| Formula | Space group | System | Theory | Theoretical Eg (direct) [eV] |
|---|---|---|---|---|
| Sc2LuAlO6 | P-6m2 | at 6 GPa | r²SCAN0 | 6.413 |